formula	case	method	remark	result
a free-standing (111) film of 5 cation layers cut from non-polar orthorhombic (Pbcn) Hf0.5Zr0.5O2	indexed on a 4.9 × 5.7 × 5.2 Å cell, Hf and Zr in alternate planes, with 2 × (O replaced by 2 F) on each face per 48 Å² cell	PBEsol on r2SCAN+rVV10 geometries	not checked against measurements; the bare film is only metastable	ΔE per O → 2 F exchange vs. the bare slab (HF in, H₂O out, negative if favorable) -2.291 eV
free-standing ZrO₂ slab (parent phase: tetragonal P42/nmc, orientation: (112), cation layers: 8)	orientation given for a 3.6 × 3.6 × 5.2 Å bulk cell, each surface carrying 1 adsorbed NH₃ per 37 Å²	r2SCAN+rVV10	not checked against measurements; the bare film is only metastable; it may have no barrier to the lower form; only metastable	energy of adsorption on the initially bare film, per NH₃ (negative when energetically favoured) -1.538 eV